We ran transition-state theory on HSE06-D3(BJ)//r2SCAN+rVV10 on H2 adsorbed on methylated amorphous SiO2 (a model of SiOCH), with 2.8 Si-CH3 and 1.4 OH per nm², carrying the product of O-H* + RuCp2 → O-Ru(C5H5)* + CpH (in-plane cell area 1.45 nm², pressure of the gas 10 Pa) (remark: not checked against measurements; one patch of a glass that a learned potential made; the slab may have a lower form) and found that its log10 of the equilibrium site occupancy (fraction of sites) by the intact molecule at 250 °C, neglecting reactions is -6.2.